Simulation summary

Task: estimate the MACE-MPA-0 (machine-learned potential) result for neutral N at an interstitial site in TiPt₆In (P4/mmm) (32-atom cell, chemical potentials of the pure elements).
Answer: E_form 2.1 eV

Q: What does DFT-LDA give for a neutral Ge-on-Sn antisite (site 2 of 3) in Sn3Ge2 (I-4m2) (30-atom cell, Sn-rich) (remark: doubtful: it includes the strain energy of another functional's geometry)?
A: The E_form is 0.1 eV.

Task: estimate the HSE06 hybrid DFT result for a neutral Cu vacancy in Mo3Ir2Cu3 (R32) (32-atom cell, from the pure elements) (remark: doubtful: it includes the strain energy of another functional's geometry).
Answer: E_form 0.9 eV

Q: What does HSE06 hybrid DFT give for a neutral Zn monovacancy (site 1 of 3) in MgCd₄Zn₃O₈ (P3m1) (48-atom cell, chemical potentials of the pure elements) (remark: doubtful: it includes the strain energy of another functional's geometry)?
A: The E_form is 6.6 eV.